{"formula": "HfIrSi₂", "sg": "Pmn2₁", "xc": "TM", "formation enthalpy [eV per atom]": -0.77}
{"formula": "MoW₅", "sg": "Cmmm", "xc": "HSE06", "formation enthalpy [eV per atom]": 0.00}
{"formula": "CdPbSe₄Sn₂", "sg": "Pmmm", "xc": "HSE06", "formation enthalpy [eV per atom]": -0.49}
{"formula": "Cs2CaI3Cl", "sg": "Immm", "xc": "r2SCAN", "formation enthalpy [eV per atom]": -2.12}
{"formula": "Pt₄Ti", "sg": "I4/m", "xc": "r2SCAN", "formation enthalpy [eV per atom]": -0.65}
{"formula": "ordered AlAs₀.₂₅Sb₀.₇₅", "sg": "I4̄2m", "xc": "PBEsol+D3(BJ)", "remark": "doubtful: it includes the strain energy of another functional's geometry", "formation enthalpy [eV per atom]": -0.10}
{"formula": "In₂NiPd₅Sn₄", "sg": "Immm", "xc": "PBEsol", "formation enthalpy [eV per atom]": -0.47}
{"formula": "TiNbCN", "sg": "P4mm", "xc": "HSE06", "formation enthalpy [eV per atom]": -1.16}
{"formula": "sodium bismuth titanate", "sg": "R3", "xc": "r2SCAN", "remark": "doubtful: two programs disagree under PBEsol", "formation enthalpy [eV per atom]": -2.64}
{"formula": "MoO₆Pb₃", "sg": "R3̄", "xc": "r2SCAN+rVV10", "formation enthalpy [eV per atom]": -1.61}
{"formula": "Al₃As₂P", "sg": "Imm2", "xc": "LDA", "formation enthalpy [eV per atom]": -0.51}
{"formula": "Br₂Cl₂Cs₂Ge", "sg": "I4/mmm", "xc": "LDA", "formation enthalpy [eV per atom]": -1.92}